Within HSE06 hybrid DFT, a Ni interstitial in alpha-alumina (R-3c, No. 167) (charge -1, spin 1/2, about C1 symmetry, nucleus: Al with 6 O at 1.91 to 2.01 Å and 1 Ni at 2.22 Å, 2.22 Å from the atom with the most spin) (remark: this charge is never the stable one; the isotropic part lacks core polarization) is found to have an a_iso(²⁷Al) of 161 MHz and a ²⁷Al anisotropic hyperfine constant b (A∥ = a + 2b) of 6.87 MHz.
Within DD-PBE0 on HSE06 geometries, a pair made of Al-site Ca and Al-site Ti in wurtzite aluminum nitride (P63mc, No. 186) (charge -1, spin 1/2, about Cs symmetry, nucleus: Al with 4 N at 1.86 to 1.90 Å, 3.15 Å from the atom with the most spin, mean of 2 alike) (remark: the isotropic part lacks core polarization) is found to have an a_iso(²⁷Al) of 13.9 MHz and a ²⁷Al anisotropic hyperfine constant b (A∥ = a + 2b) of 1.03 MHz.